First-principles data

HLE16 predicts that Pb3MgS4 [P4/mmm] has an electron band mass of 0.25 m₀. DFT (PBEsol) predicts that AgVO3 [C2/m] (on the lattice of AgTaO3) (remark: doubtful: two programs disagree under PBEsol) has a reflectance R at λ = 589 nm of 27.88 % and an extinction coefficient κ (λ = 193 nm) of 1.479. revTPSS predicts that palmierite-type Ba3Nb2O8 [R-3m] (+1% biaxial strain in the (0001) plane) (remark: doubtful) has a hole conductivity effective mass (directional harmonic mean) of 3.083 m₀. PET-OMat-S (machine-learned potential) predicts that B2 NiMn [Pm-3m] (+2% axial strain in the [001] direction) has a strain energy of 0.646 meV atom⁻¹ and a tension-positive uniaxial stress of 0.761 GPa. RS-DDH predicts that XeC2O4F2 [C2/m] (P = 0.5 GPa) has a calculated band gap of 7.20 eV. optB88-vdW predicts that Ge2STe [R3m] (+0.75% biaxial strain parallel to (0001)) (remark: without LO-TO splitting) has a highest-frequency Γ mode without LO–TO splitting of 215 cm^-1. DFT (LDA) predicts that a sheet of HfSnTeS3 has a mean density of states in a window of roughly ±0.2 eV centred on EF of 0.174 states/eV per atom. DFT (r2SCAN) gives Sc3PSe2 [C2/c] an E_form of -1.85 eV per atom.